{"formula": "surface-hydroxylated α-Al₂O₃(0001) with bridge-bonded OH at an areal density of 15.3 nm⁻²", "case": "band of the rock of CH2 bonded to two C (the lower in wavenumber of 2 such; one mode per cell) at the reacting site after the step Ru(chd)(CO)3 → Ru(chd)(CO)2* + CO (chd = 1,3-cyclohexadiene), 1.4 nm² cell", "xc": "DFT (PBEsol)", "remark": "not checked against measurements; the product may have lower forms", "infrared intensity (per cell, field normal to the surface) [km/mol]": 0.3}
{"formula": "(001) face of germanium (2×1 structure, rest of the surface covered with H)", "case": "band of the antisymmetric B-H stretch of BH2 bonded to two Ge (one mode per cell) at the reacting site after the step B2H6(g) → BH3* + BH3(g) (at the two atoms of one dimer (bare Ge and bare Ge)), 2.6 nm² cell", "xc": "DFT (PBEsol)", "remark": "not checked against measurements; the product may have lower forms", "infrared intensity (per cell, field normal to the surface) [km/mol]": 0.0}